{"formula": "TiWS2Te2", "sg": "P-6m2", "case": "-2% uniaxial strain along [11-20]", "xc": "DFT-r2SCAN", "remark": "doubtful: the cells may be in different spin or electronic states, so their differences needn't come from the stated change", "magnetization M [Bohr magnetons per atom]": 0.0}
{"formula": "Ca₄MgTe₄S", "sg": "Immm", "xc": "HISS", "remark": "doubtful: the cell and its end members may not have kept one structure", "formation energy referenced to the Immm phases of Ca₄MgS₅ and Ca₄MgTe₅ [meV atom⁻¹]": 34.86}
{"formula": "Ru3AlNi2", "sg": "P3m1", "xc": "DFT-r2SCAN", "formation energy [eV/atom]": -0.1}
{"formula": "magnesium zinc oxide (MgZn₂O₃)", "sg": "P3m1", "case": "+3% biaxial strain in the (0001) plane", "xc": "DFT-r2SCAN", "lattice parameter a [Å]": 3.324, "unit cell dimension c [Å]": 7.696, "D_calc [g/cm³]": 4.579, "mean NN distance [Å]": 1.985, "d_min(O–first shell) [Å]": 1.980, "longest O bond length in the first coordination shell [Å]": 2.011}
{"formula": "Zr3C2Si", "sg": "P63/mmc", "xc": "DFT-HSE06", "theoretical E_gap [eV]": 0.0}
{"formula": "intermetallic NiInSn", "sg": "I4/mmm", "xc": "DFT-HSE06", "formation energy [eV/atom]": -0.2}
{"formula": "SrZnOTe", "sg": "P6₃mc", "xc": "DFT-PBEsol", "remark": "without LO-TO splitting", "top zone-centre optical mode [cm-1]": 568}
{"formula": "CuAlSeS", "sg": "Cc", "xc": "DFT-r2SCAN", "electron effective mass [mₑ]": 0.19}